WNi9Sn2 (space group P4/mmm) by DFT (r2SCAN) → ρλ along the worst axis 22.5 ×10⁻¹⁶ Ω m²
tetragonal InMoRh<sub>2</sub> (space group P4/mmm) by DFT (r2SCAN) → ρλ along the worst axis 11.2 ×10⁻¹⁶ Ω m²
hexagonal Al<sub>3</sub>Ge<sub>2</sub>PdZr<sub>3</sub> (space group P-62m) by DFT (r2SCAN) → ρλ along the worst axis 29.6 ×10⁻¹⁶ Ω m², degree of spin polarization of the current 3 %
Y2Ru2Zn (space group C2/c) by DFT (r2SCAN) → ρλ along the worst axis 37.1 ×10⁻¹⁶ Ω m², degree of spin polarization of the current 3 %
tetragonal In<sub>5</sub>Mg<sub>8</sub>Sn (space group I-4) by DFT (r2SCAN) → ρλ along the worst axis 20.0 ×10⁻¹⁶ Ω m²
orthorhombic AgCaGa<sub>2</sub> (space group Pnma) by DFT (r2SCAN) → ρλ along the worst axis 35.3 ×10⁻¹⁶ Ω m²
rhombohedral Ca<sub>2</sub>GaPt (space group R3m) by r2SCAN+rVV10 → ρλ along the worst axis 17.8 ×10⁻¹⁶ Ω m²
hexagonal Al<sub>3</sub>ZnZr<sub>2</sub> (space group P6<sub>3</sub>/mmc) by DFT (r2SCAN) → ρλ along the worst axis 26.2 ×10⁻¹⁶ Ω m², degree of spin polarization of the current -11 %
orthorhombic CHf<sub>2</sub>Ni (space group Cmcm) by DFT (r2SCAN) → ρλ along the worst axis 45.3 ×10⁻¹⁶ Ω m²
tetragonal NbPt<sub>12</sub>Y<sub>3</sub> (space group P4/mmm) by DFT (r2SCAN) → ρλ along the worst axis 21.7 ×10⁻¹⁶ Ω m²
orthorhombic CSbSc<sub>3</sub> (space group Cmcm) by DFT (r2SCAN) → ρλ along the worst axis 66.4 ×10⁻¹⁶ Ω m²
monoclinic Na<sub>2</sub>Rb<sub>3</sub>S<sub>6</sub>U (space group C2/m) by r2SCAN+rVV10 → ρλ along the worst axis 92.3 ×10⁻¹⁶ Ω m², degree of spin polarization of the current -100 %
triclinic Ga<sub>2</sub>NiTe<sub>4</sub> (space group P1) by r2SCAN+rVV10 → ρλ along the worst axis 799 ×10⁻¹⁶ Ω m²
NiGa (space group P6/mmm) by DFT (r2SCAN) → ρλ along the worst axis 30.8 ×10⁻¹⁶ Ω m²
Sr3Cu3Zn8 (space group Immm) by DFT (r2SCAN) → ρλ along the worst axis 21.8 ×10⁻¹⁶ Ω m²
tetragonal La<sub>5</sub>Ni<sub>2</sub>Sn (space group I4/mcm) by DFT (r2SCAN) → ρλ along the worst axis 33.9 ×10⁻¹⁶ Ω m², degree of spin polarization of the current -5 %
Fe4Pt5Cu (space group P4/mmm) by DFT (r2SCAN) → ρλ along the worst axis 16.0 ×10⁻¹⁶ Ω m², degree of spin polarization of the current 42 %
hexagonal Co<sub>3</sub>SiY<sub>2</sub> (space group P6<sub>3</sub>/mmc) by DFT (r2SCAN) → ρλ along the worst axis 28.9 ×10⁻¹⁶ Ω m², degree of spin polarization of the current 8 %
tetragonal Ni<sub>2</sub>Y<sub>5</sub>Zn (space group I4/mcm) by DFT (r2SCAN) → ρλ along the worst axis 27.9 ×10⁻¹⁶ Ω m², degree of spin polarization of the current -5 %
tetragonal AgBa<sub>2</sub>In<sub>3</sub>Sn<sub>4</sub> (space group P-4m2) by DFT (r2SCAN) → ρλ along the worst axis 144 ×10⁻¹⁶ Ω m²
orthorhombic Al<sub>4</sub>La<sub>2</sub>Pt<sub>3</sub>Si<sub>2</sub> (space group Cmmm) by DFT (r2SCAN) → ρλ along the worst axis 31.6 ×10⁻¹⁶ Ω m²
tetragonal CaGe<sub>2</sub>Pd<sub>7</sub> (space group I4/mmm) by DFT (r2SCAN) → ρλ along the worst axis 25.2 ×10⁻¹⁶ Ω m²
Ti3Cr2Ga6 (space group Pmmn) by DFT (r2SCAN) → ρλ along the worst axis 31.3 ×10⁻¹⁶ Ω m²
tetragonal NbW<sub>8</sub> (space group I4/mmm) by DFT (r2SCAN) → ρλ along the worst axis 10.7 ×10⁻¹⁶ Ω m²
orthorhombic AgAu<sub>3</sub>Sn (space group Cmcm) by DFT (r2SCAN) → ρλ along the worst axis 19.6 ×10⁻¹⁶ Ω m²
trigonal Ba<sub>3</sub>O<sub>9</sub>PdTe<sub>2</sub> (space group P-3m1) by DFT (r2SCAN) → ρλ along the worst axis 343 ×10⁻¹⁶ Ω m²
hexagonal Ca<sub>3</sub>Ge<sub>2</sub>In<sub>3</sub>Pt (space group P-62m) by DFT (r2SCAN) → ρλ along the worst axis 33.5 ×10⁻¹⁶ Ω m²
Ca3AgGe3 (space group C2/m) by DFT (r2SCAN) → ρλ along the worst axis 208 ×10⁻¹⁶ Ω m²
triclinic Hf<sub>3</sub>Ni<sub>7</sub> (space group P-1) by DFT (r2SCAN) → ρλ along the worst axis 27.0 ×10⁻¹⁶ Ω m²
tetragonal Ca<sub>2</sub>IrN<sub>2</sub>Ni (space group P4<sub>2</sub>/mnm) by DFT (r2SCAN) → ρλ along the worst axis 97.4 ×10⁻¹⁶ Ω m²
Fe4Rh5Cu (space group P4/mmm) by DFT (r2SCAN) → ρλ along the worst axis 24.7 ×10⁻¹⁶ Ω m², degree of spin polarization of the current 70 %
tetragonal Hf<sub>3</sub>NbZn<sub>2</sub> (space group P4/mmm) by DFT (r2SCAN) → ρλ along the worst axis 33.2 ×10⁻¹⁶ Ω m²